We ran GGA-PBEsol on B on Al's site near Al on Ru's site in cubic RuAl (No. 221) (remark: not checked against measurements) and found that its formation energy relative to that of off-center B on Ru's site is -0.76 eV.